crystal  space group  method  remark  formation energy per atom [eV atom⁻¹]
CsKIn3  I4/mmm  DFT-PBEsol  -  -0.1
MgSn5  P-62m  DFT-HSE06  doubtful: it includes the strain energy of another functional's geometry  0.1
YSeO3F  P21/m  DFT-PBEsol  -  -2.5
IrRh2In4  R-3m  DFT-r2SCAN  -  -0.4
ZrGeSSe3  Cmc21  DFT-r2SCAN  doubtful: it includes the strain energy of another functional's geometry  -0.9
SrNi2Zn3  Cmcm  TM  doubtful: it includes the strain energy of another functional's geometry  -0.2
Co2Pd3Ni2  R3m  SOGGA  doubtful: it includes the strain energy of another functional's geometry  0.1
NaMnO4 (sodium manganate(VII))  P21/c  DFT-PBEsol  -  -1.5
Sc3HfO6  P21/m  DFT-PBEsol  -  -3.5
TiSn7O16  C2  DFT-r2SCAN  -  -2.1
BaAl4O7  P63/m  DFT (LDA)  doubtful: it includes the strain energy of another functional's geometry  -3.5
Ba2TiSnO6  Fm-3m  DFT-r2SCAN  -  -3.0